DFT results

Calculations on Sc₂CoO₄ (#227) with r²SCAN+U yield an incompressibility of 165 GPa.

Calculations on rubidium phosphinate (RbH₂PO₂) (#62) with r2SCAN yield an incompressibility of 16 GPa.